Relaxed structures from a DFT study of OH adsorbed on Rh(100)

They can include metastable forms and reference structures, such as a clean host or a free molecule. Learned potentials proposed many of the starting structures, and made any amorphous part.

A slab (HORh80), relaxed in rev-vdW-DF2 with the first 48 atoms held:
82
Lattice="10.7803 0 0 0 10.7803 0 0 0 22.5" pbc="T T F"
Rh 0 0 6
Rh 2.695 0 6
Rh 5.39 0 6
Rh 8.085 0 6
Rh 0 2.695 6
Rh 2.695 2.695 6
Rh 5.39 2.695 6
Rh 8.085 2.695 6
Rh 0 5.39 6
Rh 2.695 5.39 6
Rh 5.39 5.39 6
Rh 8.085 5.39 6
Rh 0 8.085 6
Rh 2.695 8.085 6
Rh 5.39 8.085 6
Rh 8.085 8.085 6
Rh 1.347 1.347 7.906
Rh 4.043 1.347 7.906
Rh 6.738 1.347 7.906
Rh 9.433 1.347 7.906
Rh 1.347 4.043 7.906
Rh 4.043 4.043 7.906
Rh 6.738 4.043 7.906
Rh 9.433 4.043 7.906
Rh 1.347 6.738 7.906
Rh 4.043 6.738 7.906
Rh 6.738 6.738 7.906
Rh 9.433 6.738 7.906
Rh 1.347 9.433 7.906
Rh 4.043 9.433 7.906
Rh 6.738 9.433 7.906
Rh 9.433 9.433 7.906
Rh 0 0 9.811
Rh 2.695 0 9.811
Rh 5.39 0 9.811
Rh 8.085 0 9.811
Rh 0 2.695 9.811
Rh 2.695 2.695 9.811
Rh 5.39 2.695 9.811
Rh 8.085 2.695 9.811
Rh 0 5.39 9.811
Rh 2.695 5.39 9.811
Rh 5.39 5.39 9.811
Rh 8.085 5.39 9.811
Rh 0 8.085 9.811
Rh 2.695 8.085 9.811
Rh 5.39 8.085 9.811
Rh 8.085 8.085 9.811
Rh 1.347 1.347 11.729
Rh 4.039 1.345 11.726
Rh 6.738 1.349 11.728
Rh 9.436 1.345 11.726
Rh 1.347 4.043 11.73
Rh 4.036 4.044 11.724
Rh 6.738 4.041 11.726
Rh 9.439 4.044 11.724
Rh 1.347 6.737 11.733
Rh 4.053 6.747 11.743
Rh 6.738 6.734 11.739
Rh 9.422 6.747 11.743
Rh 1.348 9.431 11.733
Rh 4.054 9.424 11.745
Rh 6.738 9.438 11.742
Rh 9.421 9.424 11.745
Rh 5.382 0.023 13.549
Rh 8.093 0.023 13.549
Rh 5.386 5.37 13.545
Rh 8.089 5.37 13.545
Rh 0.003 0.003 13.555
Rh 2.692 0.003 13.555
Rh 2.696 2.695 13.553
Rh 5.389 2.698 13.551
Rh 8.086 2.698 13.551
Rh 10.779 2.695 13.553
Rh 0.002 5.386 13.556
Rh 2.693 5.386 13.556
Rh 0.008 8.085 13.556
Rh 2.687 8.085 13.556
Rh 5.338 8.079 13.638
Rh 8.137 8.079 13.638
O 6.738 8.14 15.171
H 6.738 7.281 15.64

A slab (HORh80), relaxed in rev-vdW-DF2 with the first 48 atoms held:
82
Lattice="10.7803 0 0 0 10.7803 0 0 0 22.5" pbc="T T F"
Rh 0 0 6
Rh 2.695 0 6
Rh 5.39 0 6
Rh 8.085 0 6
Rh 0 2.695 6
Rh 2.695 2.695 6
Rh 5.39 2.695 6
Rh 8.085 2.695 6
Rh 0 5.39 6
Rh 2.695 5.39 6
Rh 5.39 5.39 6
Rh 8.085 5.39 6
Rh 0 8.085 6
Rh 2.695 8.085 6
Rh 5.39 8.085 6
Rh 8.085 8.085 6
Rh 1.347 1.347 7.906
Rh 4.043 1.347 7.906
Rh 6.738 1.347 7.906
Rh 9.433 1.347 7.906
Rh 1.347 4.043 7.906
Rh 4.043 4.043 7.906
Rh 6.738 4.043 7.906
Rh 9.433 4.043 7.906
Rh 1.347 6.738 7.906
Rh 4.043 6.738 7.906
Rh 6.738 6.738 7.906
Rh 9.433 6.738 7.906
Rh 1.347 9.433 7.906
Rh 4.043 9.433 7.906
Rh 6.738 9.433 7.906
Rh 9.433 9.433 7.906
Rh 0 0 9.811
Rh 2.695 0 9.811
Rh 5.39 0 9.811
Rh 8.085 0 9.811
Rh 0 2.695 9.811
Rh 2.695 2.695 9.811
Rh 5.39 2.695 9.811
Rh 8.085 2.695 9.811
Rh 0 5.39 9.811
Rh 2.695 5.39 9.811
Rh 5.39 5.39 9.811
Rh 8.085 5.39 9.811
Rh 0 8.085 9.811
Rh 2.695 8.085 9.811
Rh 5.39 8.085 9.811
Rh 8.085 8.085 9.811
Rh 1.344 1.348 11.73
Rh 4.043 1.347 11.726
Rh 6.741 1.348 11.73
Rh 9.433 1.348 11.73
Rh 4.043 4.032 11.725
Rh 9.433 4.039 11.73
Rh 1.337 6.738 11.725
Rh 4.043 6.738 11.721
Rh 6.748 6.738 11.725
Rh 9.433 6.738 11.726
Rh 4.043 9.444 11.725
Rh 9.433 9.436 11.73
Rh 1.361 4.056 11.753
Rh 6.724 4.057 11.753
Rh 1.361 9.419 11.753
Rh 6.724 9.419 11.753
Rh 2.695 0.017 13.557
Rh 5.391 0.017 13.557
Rh 8.088 0.003 13.558
Rh 10.777 0.003 13.558
Rh 2.695 2.679 13.557
Rh 5.391 2.679 13.557
Rh 8.088 2.692 13.558
Rh 10.777 2.692 13.558
Rh 2.67 5.365 13.574
Rh 5.415 5.365 13.574
Rh 8.102 5.39 13.557
Rh 10.764 5.39 13.557
Rh 2.67 8.11 13.574
Rh 5.415 8.11 13.574
Rh 8.102 8.086 13.557
Rh 10.764 8.086 13.557
O 4.044 6.736 14.799
H 4.045 6.734 15.777

A slab (HORh80), relaxed in rev-vdW-DF2 with the first 48 atoms held:
82
Lattice="10.7803 0 0 0 10.7803 0 0 0 22.5" pbc="T T F"
Rh 0 0 6
Rh 2.695 0 6
Rh 5.39 0 6
Rh 8.085 0 6
Rh 0 2.695 6
Rh 2.695 2.695 6
Rh 5.39 2.695 6
Rh 8.085 2.695 6
Rh 0 5.39 6
Rh 2.695 5.39 6
Rh 5.39 5.39 6
Rh 8.085 5.39 6
Rh 0 8.085 6
Rh 2.695 8.085 6
Rh 5.39 8.085 6
Rh 8.085 8.085 6
Rh 1.347 1.347 7.906
Rh 4.043 1.347 7.906
Rh 6.738 1.347 7.906
Rh 9.433 1.347 7.906
Rh 1.347 4.043 7.906
Rh 4.043 4.043 7.906
Rh 6.738 4.043 7.906
Rh 9.433 4.043 7.906
Rh 1.347 6.738 7.906
Rh 4.043 6.738 7.906
Rh 6.738 6.738 7.906
Rh 9.433 6.738 7.906
Rh 1.347 9.433 7.906
Rh 4.043 9.433 7.906
Rh 6.738 9.433 7.906
Rh 9.433 9.433 7.906
Rh 0 0 9.811
Rh 2.695 0 9.811
Rh 5.39 0 9.811
Rh 8.085 0 9.811
Rh 0 2.695 9.811
Rh 2.695 2.695 9.811
Rh 5.39 2.695 9.811
Rh 8.085 2.695 9.811
Rh 0 5.39 9.811
Rh 2.695 5.39 9.811
Rh 5.39 5.39 9.811
Rh 8.085 5.39 9.811
Rh 0 8.085 9.811
Rh 2.695 8.085 9.811
Rh 5.39 8.085 9.811
Rh 8.085 8.085 9.811
Rh 1.348 1.348 11.726
Rh 4.032 1.348 11.725
Rh 6.738 1.348 11.721
Rh 9.444 1.348 11.725
Rh 1.348 4.046 11.73
Rh 6.738 4.053 11.725
Rh 1.348 6.738 11.73
Rh 4.039 6.738 11.73
Rh 6.738 6.738 11.726
Rh 9.436 6.738 11.73
Rh 1.348 9.429 11.73
Rh 6.738 9.422 11.725
Rh 4.056 4.029 11.753
Rh 9.419 4.029 11.753
Rh 4.056 9.447 11.753
Rh 9.419 9.447 11.753
Rh 0.017 0 13.557
Rh 2.679 0 13.557
Rh 0.017 2.696 13.557
Rh 2.679 2.696 13.557
Rh 5.365 2.72 13.574
Rh 8.11 2.72 13.574
Rh 0.003 5.393 13.558
Rh 2.692 5.394 13.558
Rh 5.39 5.407 13.557
Rh 8.086 5.407 13.557
Rh 0.003 8.082 13.559
Rh 2.692 8.082 13.559
Rh 5.39 8.069 13.557
Rh 8.086 8.069 13.557
Rh 5.365 10.755 13.575
Rh 8.111 10.755 13.575
O 6.738 1.342 14.799
H 6.737 1.343 15.776
